Computed values

formula; space group; functional; result
ZrTaB₄; P6/mmm; r2SCAN; root-mean-square Fermi velocity 9.77 10⁵ m/s
Chevrel-phase TlMo₆S₈; -; r2SCAN; "root-mean-square Fermi velocity 1.50 10⁵ m/s; ratio of the highest to the lowest plasma frequency 1.03"
CaNi2Si2; I4/mmm; r2SCAN; root-mean-square Fermi velocity 5.67 10⁵ m/s
La₂CBr; P3̄m1; r2SCAN; "root-mean-square Fermi velocity 4.13 10⁵ m/s; ratio of the middle to the lowest plasma frequency 1.7"
Ta₂NbSe₂; I4/mmm; r2SCAN; "root-mean-square Fermi velocity 6.95 10⁵ m/s; mean plasma frequency within the layers in r2SCAN 5.28 eV"
PaWB₂; Pnma; r2SCAN; root-mean-square Fermi velocity 1.97 10⁵ m/s
CsTl₇; R3̄m; r2SCAN; "root-mean-square Fermi velocity 5.85 10⁵ m/s; ratio of the middle to the lowest plasma frequency 4.3"
LiSc3O4; Pm-3m; r2SCAN; root-mean-square Fermi velocity 7.86 10⁵ m/s